Within r2SCAN molecular dynamics, the recoil ejection of Mo from the surface of clean Mo(110) + 21.5 H/nm² (Mo launched straight out along the surface normal, E_recoil = 10.13 eV, 10×Mo-Mo + 4×Mo-H bonds, 1.17 Å under the highest atom, A = 0.84 nm², T = 0 K, one run) is found to have a magnetic moment within the Mo's atomic spheres (at 112.48 fs) of 4.27 μB, a magnetic moment within the Mo's atomic spheres (at 149.63 fs) of 4.47 μB and a magnetic moment within the Mo's atomic spheres (at 202.14 fs) of 4.53 μB.